TaVP2(100) (Imm2, No. 44), thickness t = 9.7 Å by DFT (PBE) => DOS within ~0.2 eV of EF 0.687 states/eV per atom
WC-type NbN(11-20), thickness t = 8.9 Å by DFT (PBEsol) => DOS within ~0.2 eV of EF 0.536 states/eV per atom
rutile WO2(100), thickness t = 5.0 Å by DFT (PBE) => DOS within ~0.2 eV of EF 0.547 states/eV per atom
AuGa(001) (Pnma, No. 62), thickness t = 12.6 Å by PBEsol+D3 (remark: doubtful) => DOS within ~0.2 eV of EF 0.323 states/eV per atom
YCl (R-3m, No. 166), two-dimensional (2D) nanosheet, 3 ML by LDA (VWN)+SOC => DOS within ~0.2 eV of EF 1.735 states/eV per atom
RhCo(11-20) (R-3m, No. 166), thickness t = 5.3 Å by DFT (PBE) => DOS within ~0.2 eV of EF 1.244 states/eV per atom, spin polarization near the Fermi level -48.20 %, highest spin moment of any atom 2.113 Bohr magnetons
YVSi2(010) (Pmc21, No. 26), thickness t = 10.7 Å by DFT-LDA => DOS within ~0.2 eV of EF 0.860 states/eV per atom
CoSb2Te4 (R-3m, No. 166) by rev-vdW-DF2 => DOS within ~0.2 eV of EF 0.588 states/eV per atom, spin polarization near the Fermi level 14.76 %, highest spin moment of any atom 0.566 Bohr magnetons
TiPtSi2, (010)-cut slab, around 11 Å in thickness, indices relative to the ordered structure's axes by rVV10 => DOS within ~0.2 eV of EF 0.762 states/eV per atom
AuCoAs2 (P-3m1), (11-20) surface, 7.7 Å film by r2SCAN meta-GGA => DOS within ~0.2 eV of EF 0.584 states/eV per atom
CoCu2 (Fm-3m), (110) surface, 7.8 Å film by DFT (PBEsol) => DOS within ~0.2 eV of EF 1.633 states/eV per atom, spin polarization near the Fermi level -81.40 %, highest spin moment of any atom 1.856 Bohr magnetons
hexagonal close-packed Sr(10-10), thickness t = 7.2 Å by optB86b-vdW (remark: doubtful) => DOS within ~0.2 eV of EF 1.377 states/eV per atom
CuAl2-type Zr2Ni(101), thickness t = 8.2 Å by PW91 => DOS within ~0.2 eV of EF 1.253 states/eV per atom
TaWMo(100) (Fmm2, No. 42), thickness t = 7.9 Å by r2SCAN meta-GGA => DOS within ~0.2 eV of EF 0.912 states/eV per atom
NiAs-type IrSn by r2SCAN meta-GGA => DOS within ~0.2 eV of EF 0.364 states/eV per atom, ⟨vF⟩ 8.362 10⁵ m/s
LaIrP (I41md), (110) surface, 7.3 Å film by r2SCAN meta-GGA => DOS within ~0.2 eV of EF 0.470 states/eV per atom